FeCoRh<sub>2</sub> (P4/mmm, No. 123) by DFT (r2SCAN) -> unscreened free-carrier plasma energy ħω_p 5.80 eV, energy of the lowest plasmon mode 8.52 eV, localised surface plasmon Q factor (−ε<sub>1</sub>/ε<sub>2</sub>) for 633 nm light 0.01, solar absorptivity of the opaque material 37 %, luminous transmittance of a 10 nm thick film 18 %, hyperbolic window width 0.00 eV
Sc<sub>2</sub>Ni<sub>3</sub>Si<sub>5</sub> (Ibam, No. 72) by DFT (r2SCAN) -> unscreened free-carrier plasma energy ħω_p 3.21 eV, minimum unscreened plasma energy over polarizations 2.70 eV, energy of the lowest plasmon mode 18.29 eV, solar absorptivity of the opaque material 44 %, luminous transmittance of a 10 nm thick film 24 %, hyperbolic window width 0.00 eV
Fe<sub>2</sub>RhPd (P4/mmm, No. 123) by DFT (r2SCAN) -> unscreened free-carrier plasma energy ħω_p 5.82 eV, localised surface plasmon Q factor (−ε<sub>1</sub>/ε<sub>2</sub>) for 633 nm light 0.03, solar absorptivity of the opaque material 38 %, luminous transmittance of a 10 nm thick film 19 %, hyperbolic window width 0.00 eV, ⟨ε<sub>2</sub>^inter⟩ (800–2500 nm) 28
Mg3Au4Sn (Im-3m) by DFT (r2SCAN) -> unscreened free-carrier plasma energy ħω_p 7.89 eV, energy of the lowest plasmon mode 10.30 eV, localised surface plasmon Q factor (−ε<sub>1</sub>/ε<sub>2</sub>) for 633 nm light 2.0, solar absorptivity of the opaque material 15 %, luminous transmittance of a 10 nm thick film 22 %, ⟨ε<sub>2</sub>^inter⟩ (800–2500 nm) 53
Mg<sub>3</sub>Ir<sub>2</sub>PtIn<sub>3</sub> (P-62m, No. 189) by DFT (r2SCAN) -> unscreened free-carrier plasma energy ħω_p 4.59 eV, minimum unscreened plasma energy over polarizations 3.90 eV, energy of the lowest plasmon mode 12.90 eV, localised surface plasmon Q factor (−ε<sub>1</sub>/ε<sub>2</sub>) for 633 nm light 0.32, solar absorptivity of the opaque material 39 %, luminous transmittance of a 10 nm thick film 36 %
Ni<sub>5</sub>Cu<sub>2</sub>Zn<sub>5</sub> (C2/m, No. 12) by DFT (r2SCAN) -> unscreened free-carrier plasma energy ħω_p 5.04 eV, minimum unscreened plasma energy over polarizations 4.02 eV, energy of the lowest plasmon mode 12.61 eV, localised surface plasmon Q factor (−ε<sub>1</sub>/ε<sub>2</sub>) for 633 nm light 0.47, solar absorptivity of the opaque material 35 %, luminous transmittance of a 10 nm thick film 31 %
La<sub>2</sub>MgAg (P4/mmm, No. 123) by DFT (r2SCAN) -> unscreened free-carrier plasma energy ħω_p 3.62 eV, energy of the lowest plasmon mode 4.89 eV, optical transparency window width ΔE above the plasmon 0.00 eV, localised surface plasmon Q factor (−ε<sub>1</sub>/ε<sub>2</sub>) for 633 nm light 0.52, solar absorptivity of the opaque material 40 %, luminous transmittance of a 10 nm thick film 31 %
Ta<sub>4</sub>NbMn<sub>5</sub> (P4/mmm, No. 123) by DFT (r2SCAN) -> unscreened free-carrier plasma energy ħω_p 4.47 eV, minimum unscreened plasma energy over polarizations 4.13 eV, energy of the lowest plasmon mode 22.29 eV, solar absorptivity of the opaque material 43 %, luminous transmittance of a 10 nm thick film 10 %, hyperbolic window width 0.00 eV